[DFT-r2SCAN] (20-1)-oriented CaP2Pd3 surface [C2/m, monoclinic]: workfunction = 4.14 eV
[DFT-r2SCAN] nickelphosphide (Ni3P): crystal density = 8.08 g/cm³, E_compound − E_competing phases = -16 meV per atom, cohesive energy = 4.77 eV/atom, N(E_F) = 0.53 per eV per atom [observed: density 7.66 g/cm³ (X-ray)]